Calculated properties

crystal, system, method, result
"reactant-side complex (gas-phase protolysis, IrClF5 + HCl → IrCl2F4 + HF)", quartet, ωB97X-D3(BJ), Ir-F bond length (bond that breaks during the reaction) 2.04 angstrom; Mayer bond order of the reaction's scissile Ir–F bond 0.44; H-Cl bond length (bond that breaks during the reaction) 1.65 angstrom; Mayer bond order of the reaction's scissile H–Cl bond 0.41; separation of the iridium and chlorine atoms between which the reaction forms a bond 3.65 angstrom; Mayer bond order of the new Ir–Cl bond made by the reaction 0.04
an intermediate of the gas-phase abstraction IrF6 + GeH3 → IrF5 + GeH3F, "triplet, with both the old and the new bonds, off the path", ωB97X-D3(BJ), Ir-F bond length (bond that breaks during the reaction) 2.06 angstrom; Mayer bond order of the reaction's scissile Ir–F bond 0.35; separation of the germanium and fluorine atoms between which the reaction forms a bond 1.86 angstrom; Mayer bond order of the new Ge–F bond made by the reaction 0.59